transition-state theory on HSE06-D3(BJ)//r2SCAN+rVV10 run on non-crystalline Al₂O₃ with 7.2 surface OH groups per square nanometer, reaction O-H* + PH3 → O-PH2* + H2, 1.11 nm² slab cell, gas phase at 10 Pa (remark: r2SCAN+rVV10 missed its lab check on sticking probabilities; includes a surface proton's move; one patch of a glass that a learned potential made; other bonds change too; the slab has a lower form) finished: Arrhenius activation energy of the reaction from the adsorbed state (250 °C) = 2.32 eV, log10 of the rate constant of the reaction from the adsorbed state in s⁻¹ (250 °C) = -11.5
transition-state theory on r2SCAN+rVV10 run on non-crystalline SiO₂ with 4.1 surface OH groups per square nanometer, reaction O-H* + HfCl4 → O-HfCl3* + HCl at a full inhibitor layer of bis(dimethylamino)dimethylsilane (bound by SiMe2(NMe2)2 + H* → SiC4H12N* + C2H7N; 2.1 per nm²), less one molecule per cell,, 1.45 nm² slab cell, gas phase at 10 Pa (remark: not checked against measurements; an unconfirmed saddle; one patch of a glass that a learned potential made; the reference layer relaxed to a lower form; the slab has a lower form; with estimated vibrations) finished: Arrhenius activation energy of the reaction from the adsorbed state (250 °C) = 0.70 eV, log10 of the prefactor of the reaction from the adsorbed state in s⁻¹ (250 °C) = 13.1, log10 of the rate constant of the reaction from the adsorbed state in s⁻¹ (250 °C) = 6.4, log10 of the reaction probability per collision (250 °C) = -0.5